Simulation summary

* scission of surface-bound CH3CO into surface-bound CH3 and CO on Ir(100): r2SCAN+rVV10//rev-vdW-DF2 (remark: the same calculation in rev-vdW-DF2 missed its lab check) activation barrier from the adsorbed reactant 1.27 eV
* bond-breaking step that turns adsorbed CH3N(CH2)CHCH into adsorbed CH3N(CH)CHCH plus hydrogen adatom on Co/Si-terminated CoSi2(110): RPBE//rev-vdW-DF2 (remark: not checked against measurements) reaction energy (each species adsorbed separately) -0.26 eV
* α-cristobalite SiO2 (101) with silanol number αOH = 4.9 nm⁻² (single silanols), O atom (in C4H12NO3Si; bonded to 2 O; accepting an H bond from O) of the adsorbed product of the step O-SiH2(NHtBu)* + O3 → O-SiH(NHtBu)(OOOH)* (earlier: SiH2(NHtBu)2 binds at O-H and loses NHtBu as tBuNH2), coverage 0.61 per nm²: HSE06 ΔSCF on r2SCAN+rVV10 geometries (remark: not checked against measurements; the product may have lower forms; less sure, as electrons probably drifted into a level that the hole pulls down) core-level O 1s binding-energy shift (relative to O bonded to 2 O in gaseous O3) -6.34 eV
* O-vacancy center near the dielectric/semiconductor interface of HfO2/SiO2/s-Si0.75Ge0.25(001) (strained to Si), 2.6 Å into the amorphous SiO2 from interface 1, the upper (001) face of Si0.75Ge0.25 against SiO2, total charge 0, reaction: among the atoms of Si-Si + a free H atom, a step that breaks Si-H and forms Si-Si and Si-H: LC-ωPBE (remark: one path at one site in one model; not checked against measurements) energy of the final state relative to the neutral site alone and a free H atom -2.68 eV
* amorphous In-Zn oxide (In:Zn = 1:2), In atom (neighbours O at 2.11, 2.15, 2.21 and 2.32 Å; H at 1.80 Å; nearest metal Zn at 3.01 Å; 1.8 Å from the defect) at an O vacancy holding two H (charge 0; as two H on metals; the missing O was bonded to 1 In and 3 Zn; nearest metals Zn at 1.9 Å, Zn at 2.0 Å, In at 2.1 Å, Zn at 2.7 Å and Zn at 2.9 Å): LAK on r2SCAN geometries (remark: such values missed their lab check, which had only other elements; a learned potential made the glass) quadrupole coupling C_Q of ¹¹⁵In -272 MHz, field-gradient asymmetry η 0.40
* reaction Ru(acac)2(CO)* → Ru(acac)2* + CO* on Al/Ru-terminated RuAl(110), acac: acetylacetonate: harmonic transition-state theory on r2SCAN+rVV10//rev-vdW-DF2 (remark: the same calculation in rev-vdW-DF2 missed its lab check on barriers; the barrier may be too low, as DFT didn't follow the whole path; the slab's lower magnetic state isn't used) log10 of the forward rate constant in s⁻¹ (200 °C) 4.3, log10 of the forward rate constant in s⁻¹ (300 °C) 5.9, log10 of the forward rate constant in s⁻¹ (400 °C) 7.0, log10 of the backward rate constant in s⁻¹ (300 °C, per site at unit coverages) 2.9
* Ru(dmpd)2 adsorbed on Ru(0001) precovered with 7.5 NH per nm², 1.59 nm² cell, dmpd: 2,4-dimethylpentadienyl: optB88-vdW//rev-vdW-DF2 (remark: the same calculation in rev-vdW-DF2 missed its lab check on clean surfaces; the layer has a lower arrangement that the search missed; it binds differently on the clean surface) change in adsorption energy from the clean surface (positive if weaker) 0.95 eV
* pristine (001) facet of monoclinic-phase ZrO2, ordered monolayer of the amine C10H6F17N (R-NH2 → RNH2*, R = 1H,1H,2H,2H-perfluorodecyl), 1.86 molecules per nm², 1 per cell: BEEF-vdW on rev-vdW-DF2 geometries (remark: this kind of calculation missed its lab check; such changes were mostly too negative; the surface may rebuild to a lower form) change in work function on coating (the step in the vacuum level, with no band bending) -0.53 eV
* β-Si3N4(0001) with surface densities of 6.0 NH2/nm² and 6.0 NH/nm², etch step (*N)2SiF2 + HF(g) + HF(g) → (*N)SiF3 + *NH + HF(g) (HF breaking the Si-N back bond, with a second HF as the proton's relay; once the site has reacted with 1 HF; the site also has a dative bond to *NH2), 1.50 nm² cell: transition-state theory on RPBE//r2SCAN+rVV10 (remark: r2SCAN+rVV10 missed its lab check on barriers; a barrierless path may exist; a higher saddle may lie on the way; a lower path may exist; the saddle covers only a later part of the step) log10 of the rate constant of crossing the barrier in s⁻¹ (from the adsorbed state, 25 °C) -16.0, log10 of the rate constant of crossing the barrier in s⁻¹ (from the adsorbed state, 250 °C) -3.7, log10 of the rate constant of crossing the barrier in s⁻¹ (from the adsorbed state, 600 °C) 2.8
* a-InGaZnO (In:Ga:Zn = 4:1:1), O atom (bonded to 3 In and 1 Zn; 2.82 Å from the defect) at an O vacancy with one H 4.2 Å away (charge -1; as H on metal; the missing O was bonded to 1 In and 2 Ga; the metals nearest to the vacant site are Zn at 1.7 Å, In at 1.8 Å, In at 2.3 Å, In at 2.4 Å and Ga at 3.5 Å): HSE06 on r2SCAN geometries (remark: such values missed their lab check; a learned potential made the glass; metals trap two of the electrons, and in HSE06 such forms are almost never as stable as charge +1) quadrupole coupling C_Q of ¹⁷O 4.12 MHz
* reaction Si3H8* → SiH3SiH2* + SiH3* on Co/Si-terminated CoSi(100) precovered with 3.2 Me-amd per nm², 1.56 nm² cell, Me-amd: N,N'-dimethylacetamidinate: rev-vdW-DF2 (remark: this method missed its lab check on clean surfaces' barriers; it may split as it lands; the layer has a lower arrangement that the search missed; the barrier may be far too high, as the path may not begin at the reactant's lowest pose; the barrier may be too low, as DFT didn't follow the whole path) activation barrier from the adsorbed reactant 1.78 eV
* a-Y2O3/a-SiO2 interface with a nearby oxygen vacancy, 0.2 Å into the amorphous SiO2 from interface 1, at a site bonded to 2 Si + 1 Y: TASK (remark: one site in one model; shallow levels aren't counted) stable charge with the Fermi level at the VBM of amorphous Y2O3 2 e, stable charge with the Fermi level at the CBM of amorphous Y2O3 0.00 e
* gaseous tBuNH2, name: tert-butylamine: G0W0@ωB97X-D3(BJ)//ωB97X-D3(BJ) binding energy of occupied level 1 (counted from the highest, with levels of like energy grouped) 9.5 eV, binding energy of occupied level 2 (counted from the highest, with levels of like energy grouped) 11.8 eV, binding energy of occupied level 3 (counted from the highest, with levels of like energy grouped) 12.1 eV, binding energy of occupied level 4 (counted from the highest, with levels of like energy grouped) 12.9 eV, binding energy of occupied level 5 (counted from the highest, with levels of like energy grouped) 13.2 eV, binding energy of occupied level 6 (counted from the highest, with levels of like energy grouped) 13.6 eV
* atomic H on the Si-terminated ZrSi2(021) surface, axes c < a < b, 1.6 H atoms/nm², most stable site: rev-vdW-DF2 largest displacement of a host atom 0.19 Å, strain energy of the host lattice 0.08 eV
* OH⁻ attack on a TaO(OH)2-OTaO(OH)2 cluster representing Ta2O5 with Ta–O bond rupture in aqueous medium, 6 further explicit waters, etchant at 1 mol/L, hydrolysis: r2SCAN-D4/SMD//B3LYP-D4 (remark: this method missed its lab check; includes the metal's uptake of water; the metal may hold too few waters; forms with a further bridge, which can be much lower, were left out) Gibbs energy of the reactant complex relative to the separated reactants (25 °C) -149.7 kJ/mol, Gibbs energy of the transition state relative to the separated reactants (Ta-O breaks, 25 °C) -90.7 kJ/mol, Gibbs energy of the product complex relative to the separated reactants (25 °C) -117.0 kJ/mol
* clean θ-TaN(0001) slab terminated in Ta, ordered monolayer of the carboxylic acid C11H5F17O2 (R-COOH → RCOO* + ½ H2, R = 1H,1H,2H,2H-perfluorodecyl): BEEF-vdW on rev-vdW-DF2 geometries (remark: not checked against measurements; the uncoated surface has a lower, rebuilt form; a small difference, which magnifies errors; at one density or more, a carboxylate has bent over, and binds through its carbon too) reaction energy per added molecule (on going from 2.69 to 3.36 per nm², negative if favourable) -4.1 eV, reaction energy per added molecule (on going from 3.36 to 3.84 per nm², negative if favourable) -0.4 eV
* elementary step MoI4(ads) + Si(ads) → MoI3(ads) + SiI(ads) on Si-terminated tetragonal MoSi2(112) at a precoverage of 16.9 Si nm⁻², 1.24 nm² cell: harmonic transition-state theory on r2SCAN+rVV10//rev-vdW-DF2 (remark: the same calculation in rev-vdW-DF2 missed its lab check on clean surfaces' barriers; the surface itself rearranges; the layer rearranges into a lower form than its reference; the layer has a lower arrangement that the search missed; the barrier may be too high, as the path starts above the reactants' lowest state; may be too fast, as any rise to the separated fragments isn't counted) log10 of the forward rate constant in s⁻¹ (200 °C, per site at unit coverages) -3.7, log10 of the forward rate constant in s⁻¹ (300 °C, per site at unit coverages) -0.8, log10 of the forward rate constant in s⁻¹ (400 °C, per site at unit coverages) 1.2
* hydroxylated α-Al2O3(0001) (15.3 bridging OH/nm²), C atom (in a molecule with no bond to the surface; bonded to 2 H, O and C) of intact adsorbed BuOH, coverage 0.73 per nm²: HSE06 ΔSCF on r2SCAN+rVV10 geometries (remark: not checked against measurements) core-level C 1s binding-energy shift (relative to C bonded to 2 H, O and C in gaseous BuOH) -1.05 eV
* m-HfO2, V_O–Sn_Hf center, charge -2, on the O site with 3 Hf at 2.04 to 2.14 Å: DFT-r2SCAN (remark: such values missed their lab check, which had only other elements; the frozen core may make Hf's shifts 10 to 20% too large) initial-state Hf 4f binding-energy shift from the perfect crystal (one atom 2.5 Å from the defect's centre) -0.68 eV, initial-state Hf 4f binding-energy shift from the perfect crystal (one atom 2.6 Å from the defect's centre) -0.20 eV, initial-state Hf 4f binding-energy shift from the perfect crystal (one atom 3.8 Å from the defect's centre) -0.54 eV, initial-state Hf 4f binding-energy shift from the perfect crystal (one atom 4.0 Å from the defect's centre) -0.51 eV
* rupture of the Si–N linkage upon HF2⁻ attack on SiF3–NHSiH3 (a molecular model of silicon nitride) in aqueous media, 2 further explicit waters, etchant at 1 mol/L, associative path: ωB97M-V/SMD//B3LYP-D4 (remark: this method missed its lab check; the change with temperature is unreliable; a deeper minimum may come first, from which it would be higher; ωB97M-V's Si-N barriers are far below those from measured etch rates) Gibbs energy barrier at 80 °C (largest rise from the reactants or any minimum reached first) 29.3 kJ/mol, log10 of the Eyring rate per bond in s⁻¹ (80 °C, 1 mol/L of etchant) 8.5
* zinc-blende InP (space group F-43m), V_In–N_P center, charge -2, spin 1/2, about Cs symmetry, nucleus: P with 3 In at 2.55 to 2.56 Å, with the most spin: DFT-HSE06 (remark: the isotropic part lacks core polarization) principal ³¹P hyperfine value (smallest in size) 46.0 MHz, principal ³¹P hyperfine value (middle in size) 46.3 MHz, principal ³¹P hyperfine value (largest in size) 770 MHz
* reaction RuCl4* → RuCl3* + Cl* on Ru/Si-terminated CsCl-type RuSi(110) precovered with 6.2 Cl per nm², 0.97 nm² cell: harmonic transition-state theory on r2SCAN+rVV10//rev-vdW-DF2 (remark: the same calculation in rev-vdW-DF2 missed its lab check on clean surfaces' barriers; the saddle has no imaginary mode on a rigid slab; the surface itself rearranges; the layer rearranges into a higher form than its reference, and a lower one may exist; the search may have missed a lower arrangement of the layer; any barrier to entering the layer is left out; may be too fast, as any rise to the separated fragments isn't counted; may be bound too weakly, as this method favours another spin) log10 of the reaction probability per collision from the gas (300 °C, if the layer doesn't block it) 0.0
* ferroelectric Pca2_1 ZrO2(001) film sandwiched between Hf(0001) electrodes under short-circuit conditions, 8 cation planes thick, hcp Hf strained to fit the film, abrupt single-domain model, polarization counted from cubic fluorite: PBEsol on r2SCAN+rVV10 geometries (remark: not checked against measurements) out-of-plane electric field in the film (negative if it opposes the polarization) -0.9 MV/cm
* rock salt Al0.75Sc0.25N with C on 2.08% of the anion sites and O on 2.08% of the anion sites, stress-free, one quasi-random Al36Sc12CN46O cell: HSE06 on r2SCAN+rVV10 geometries (remark: not checked against measurements) highest filled level relative to the wurtzite phase's (aligned at the anions) 0.43 eV, lowest empty level relative to the wurtzite phase's (aligned at the anions) -0.59 eV